First-principles data

| compound | symmetry | method | result |
|---|---|---|---|
| ordered Rb0.25Li0.75TaO3 | Im-3, no. 204 | HSE06 hybrid DFT | calculated band gap 4.43 eV |
| DyAsTe | Pnma, no. 62 | r2SCAN meta-GGA | bulk modulus 71 GPa |
| ordered HfRhSb0.5As0.5 | Pm, no. 6 | r2SCAN meta-GGA | hole mass (along b) 0.42 m_e; hole mass (at 12° from the normal to the bc plane) 0.45 m_e; hole mass (at 12° from c) 0.51 m_e |
| La3Pt3Ga8 | C2/m, no. 12 | r2SCAN meta-GGA | interband ε2 (0.5 eV) 71; interband ε2 (0.75 eV) 53; interband ε2 (1 eV) 42; interband ε2 (1.25 eV) 35; interband ε2 (1.5 eV) 30; interband ε2 (2 eV) 24 |
| Pt(NH3)2(OH)2Cl2 | P21/m | r2SCAN+rVV10 shifted to the HSE06 gap | refractive index at 589 nm (along b) 1.76; refractive index at 589 nm (at 15° from a) 1.90; refractive index at 589 nm (at 14° from c) 1.95 |
| Rb2CaMgBr6 | Fm-3m, no. 225 | r2SCAN+rVV10 shifted to the HSE06 gap | refractive index at long wavelengths 1.75; electronic permittivity 3.05; refractive index at 589 nm 1.78; Abbe number 35; onset of direct absorption at 1 per μm 5.69 eV; calculated onset above band gap 0.41 eV |
| C18H14HgN4S2 | P-1, no. 2 | r2SCAN+rVV10 | mean Bader charge (Hg) 0.75 e; mean Bader charge (C) 0.16 e; mean Bader charge (N) -1.30 e; mean Bader charge (H) 0.13 e; mean Bader charge (S) -0.11 e |
| Sr4PCl5 | Immm, no. 71 | r2SCAN+rVV10 | electron density of states mass 0.78 m_e; effective density of conduction states at 300 K 1.7e+19 per cm³; distance to the next conduction band 0.63 eV; hole mass 1.3 m_e; hole density of states mass 2.3 m_e; effective density of valence states at 300 K 9e+19 per cm³ |
| Rb3Dy2HoS6 | C2/m, no. 12 | r2SCAN+rVV10 | nearest neighbours (Ho–S) 2.75 Å; nearest neighbours (Dy–S) 2.76 Å; nearest neighbours (Rb–S) 3.29 Å |
| Na2Cu2ZrSe4 | C2/m, no. 12 | r2SCAN meta-GGA | permittivity at 633 nm (ε1) 6.3; permittivity at 633 nm (ε2) 11 |
| Sr2Cu3AuSn4 | P-4m2, no. 115 | r2SCAN meta-GGA | states at Fermi level with spin-orbit coupling 0.37 per eV per atom |
| Ca3LaTl4 | R-3m, no. 166 | r2SCAN meta-GGA | formation energy -0.54 eV per atom |
| Y2Cu2Ga | Immm | r2SCAN meta-GGA | interband ε2 (3 eV) 5.5; interband ε2 (5 eV) 8.1 |
| RbSnVCl6 | P312, no. 149 | r2SCAN+U+rVV10 | site moments (V) 1.79 μB |
| Mg4Ag2Au3 | C2/m | r2SCAN meta-GGA | electrons per atom (filled shells, Ag 4d) 9.9; band centre from the Fermi level (filled shells, Ag 4d) -5.34 eV; electrons per atom (filled shells, Au 5d) 9.8; band centre from the Fermi level (filled shells, Au 5d) -4.91 eV |
| BaCu6Te6Se | P2, no. 3 | r2SCAN meta-GGA | volume 24.4 Å³ per atom |